{"formula": "barium stannate (100) [Pm3̄m] deposited on barium orthostannate (001) [I4/mmm]", "xc": "r²SCAN+rVV10 with HSE06 band edges", "band offset VBM(film) − VBM(substrate) [eV]": -0.133, "band offset CBM(film) − CBM(substrate) [eV]": -1.97}
{"formula": "barium stannate (100) [Pm3̄m] deposited on gallium oxide (100) [C2/m]", "xc": "r²SCAN+rVV10 with HSE06 band edges", "band offset VBM(film) − VBM(substrate) [eV]": 0.442, "band offset CBM(film) − CBM(substrate) [eV]": -1.14}
{"formula": "Bi₄Se₃(0001) [R3̄m] on an indium fluoride (011̄2) [R3̄c] substrate", "xc": "r²SCAN+rVV10 with HSE06 band edges", "remark": "this method failed a lab check: a barrier's change between two metals on one substrate", "electron barrier height [eV]": 1.06, "hole barrier height [eV]": 5.38}
{"formula": "ruthenium(0001) [P6₃/mmc] on a magnesium fluoride (101) [P4₂/mnm] substrate", "xc": "r²SCAN+rVV10 with HSE06 band edges", "remark": "this method failed a lab check: a barrier's change between two metals on one substrate", "electron barrier height [eV]": 3.52, "hole barrier height [eV]": 6.11}